First-principles data

1. MoCl5···SiF(OSiH3)3 reactant complex on the gas-phase pathway to MoCl4F + SiCl(OSiH3)3, doublet; second reactant: a molecular model of a fluoride; surface modeled: silica: PBE0-D3(BJ)//ωB97X-D3(BJ) (remark: not checked against measurements) 298 K enthalpy referenced to the isolated reactants -31.5 kJ mol⁻¹
2. Nb(110) with 0.8 Br per nm² on its terrace, etch step *NbBr3 + *Br → NbBr4(g) (the Nb is an adatom, and takes Br from the terrace), 1.23 nm² cell: transition-state theory on RPBE//r2SCAN+rVV10 (remark: not checked against measurements; the products lie above the transition state; the saddle may be that of another motion) decimal logarithm of the rate constant for surmounting the barrier (s⁻¹) at T = 25 °C 4.1, decimal logarithm of the rate constant for surmounting the barrier (s⁻¹) at T = 250 °C 7.6, decimal logarithm of the rate constant for surmounting the barrier (s⁻¹) at T = 600 °C 9.5
3. gas-phase reaction Ni(CO)3(PEt3) → Ni(CO)3 + PEt3: ωB97M(2)//PBE0-D3(BJ) (remark: this method missed its lab check) bond dissociation enthalpy (BDE) at 298 K 194.5 kJ mol⁻¹
4. gaseous Nb(NMe2)4Cl, from the crystal with space group P21/c, 4 formula units per primitive cell, hypothetical packing copied from the Ta analogue: rev-vdW-DF2 magnitude of the molecular dipole 3.98 D, average niobium–chlorine bond length 2.477 angstrom, average niobium–nitrogen bond length 2.002 angstrom